{"compound": "In2Al2PAs3", "space_group": "R3m", "system": "+1.12% shear strain between [1-100] and [11-20]", "method": "HSE", "remark": "without LO-TO splitting", "highest Γ-point phonon frequency [cm-1]": 375}
{"compound": "Rb2HgGeSe4", "space_group": "I-42m", "system": "-1% biaxial strain in the (100) plane", "method": "r²SCAN", "unit cell dimension c [angstrom]": 6.923, "mass per unit volume [g cm⁻³]": 5.305, "mean nearest-neighbor separation [angstrom]": 2.693, "shortest Hg–neighbor distance in the first coordination shell [angstrom]": 2.714, "largest Hg–ligand distance in the first coordination shell [angstrom]": 2.714, "ε_zz (z normal to the (100) plane) [%]": 0.600}